Calculated properties

VRuCoGa (space group F-43m), (110) surface, 8.2 Å film
functional: DFT-r2SCAN
remark: doubtful
surface formation energy: 2.29 J/m^2

NbPd2 (space group Immm), (010) slab, film 9.8 angstroms in thickness
functional: BLYP
E_vac − EF: 3.83 eV

ordered GeSb2S0.5Te3.5 (space group Pm)
functional: r²SCAN+rVV10
E_form: -0.10 eV per atom

ordered GaTe0.375Se0.125S0.5 (space group P1), neutral sulfur antisite on the tellurium site (STe) (site 3 of 3), 32 atoms per supercell
functional: PBE0-1/3
theoretical maximum gap around the Fermi energy: 2.534 eV
theoretical E_LUMO − E_HOMO: 2.534 eV

MnCuO2 (space group I4_122)
functional: rMS-RPBEl
remark: doubtful: it includes the strain energy of another functional's geometry
E_form: -0.95 eV per atom

LaIrZn11 (space group P-1), neutral oxygen interstitial defect (O_i), 26 atoms per supercell
functional: DFT-r2SCAN
DOS within ~0.4 eV of EF: 0.332 states/eV per atom

LiNbO3-type LiTaO3, gallium dopant on a tantalum site (GaTa), 25% Ga doping
functional: DFT-r2SCAN
net spin magnetization integrated over the cell: 2 Bohr magnetons
maximum site-projected spin moment: 0.612 Bohr magnetons

Fe2Ga2S5 (space group P6_3/mmc), 2D slab, 1L nanosheet
functional: r²SCAN+rVV10
remark: not the ground state
net magnetization: 0.89 μ_B/atom

LuSc5IrO12 (space group P1)
functional: r²SCAN+D3(BJ)
E_form: -3.24 eV per atom

ordered In0.5Al0.5P0.75As0.25 (space group R3m), sulfur dopant on an arsenic site (SAs) (next to 3 Al and 1 In), substitution level 1/6
functional: DFT-PBEsol
remark: doubtful
net spin magnetization integrated over the cell: 0.343 Bohr magnetons
maximum site-projected spin moment: 0.018 Bohr magnetons

BaCaAg2Zn2 (space group P-3m1)
functional: DFT-PBEsol
volume: 24.3 Å^3/atom

Ge5Te6 (space group C2/m), Sb substituting for Ge (site 1 of 3), 1 in 15
functional: DFT-r2SCAN
substitution energy: -0.29 eV

La5AgZn4, (110)-oriented film, approximately 8 Å thick, with Cu on the outermost Ag sites
functional: DFT-HSE06
DOS within ~0.2 eV of EF: 0.661 states/eV per atom

ScPdAuCu (space group I-4m2), Ag substituting for Pd, 1 in 8
functional: DFT-PBEsol
substitution energy: 1.13 eV

ordered PtS0.75SeTe0.25 (space group Cm)
functional: r²SCAN+rVV10
lattice parameter a: 22.23 angstrom
b-axis length: 3.694 angstrom
c-axis lattice parameter: 6.393 angstrom

Ti2PS2 (space group R-3m), 2D slab, 3-layer
functional: optB88-vdW
E_vac − EF: 5.85 eV

Pt3AgCu8 (space group C2/m), (001) surface, 19.2 Å film
functional: DFT-HSE06
remark: doubtful: it includes the strain energy of another functional's geometry
surface formation energy: 1.41 J/m^2

BaPd2Ag4 (space group I4/mmm), neutral missing palladium atom (VPd), supercell size: 28 atoms, reference: pure elements
functional: DFT-HSE06
remark: doubtful: it includes the strain energy of another functional's geometry
defect formation enthalpy ΔHf: 1.71 eV

Pt3Al (space group P4/mbm), beryllium dopant on a platinum site (BePt) (site 3 of 3), substitution level 1/24
functional: DFT-r2SCAN
DOS within ~0.4 eV of EF: 0.469 states/eV per atom

Au8Cu3 (space group C2/m)
functional: DFT-r2SCAN
DOS within ~0.4 eV of EF: 0.281 states/eV per atom

CaZn2Bi2 (space group P-3m1)
functional: SevenNet-l3i5 (machine-learned potential)
softest optical mode frequency at q = 0 (negative if unstable): 30.39 1/cm

Ra2PdO3 (space group Immm), (001) surface, 13.5 Å film
functional: HSE12s
remark: doubtful: this k-mesh is coarse for a metal
EA: 1.09 eV

Ag3AlGa2S6 (space group P31m)
functional: DFT-r2SCAN
bulk modulus K: 80 GPa

InSiTe3 (space group P-31m), calcium dopant on an indium site (CaIn), substitution level 1/6
functional: PET-OMAD-S (machine-learned potential)
remark: doubtful: it includes the strain energy of another functional's geometry
substitution energy: -2.03 eV

β-Al2TiO5 (space group Cmcm), Cr substituting for Al, 12.5% Cr
functional: DFT-r2SCAN
net spin magnetization integrated over the cell: 3 Bohr magnetons
maximum site-projected spin moment: 2.468 Bohr magnetons

Ti3Ru2Pt (space group P4/mmm)
functional: DFT-PBEsol
bulk modulus K: 224 GPa

AlGaNb2O8 (space group Cm)
functional: mBJ
remark: doubtful
hole eff. mass (directional harmonic avg.): 3.323 m0

MoB, (100) film, about 8 Å thick
functional: optB86b-vdW
E_vac − EF: 4.58 eV

Pt2AuZn3 (space group P4/mmm), (110) surface, 8.0 Å film
functional: DFT-PBEsol
surface formation energy: 1.60 J/m^2

Ni2AuIn (space group I-4m2), (100) slab, film 5.7 angstroms in thickness
functional: MACE-MPA-0 (machine-learned potential)
surface formation energy: 1.36 J/m^2

In3Ga2P2Sb3 (space group R3m)
functional: PET-OMAD-S+D3(BJ) (machine-learned potential)
bulk modulus K: 55 GPa

TaPt (space group Pmma), (100) slab, film 11.5 angstroms in thickness
functional: DFT-r2SCAN
⟨dNN⟩: 2.746 angstrom
extent of the slab's atomic coordinates along the surface normal: 9.293 angstrom
shortest interatomic distance: 2.719 angstrom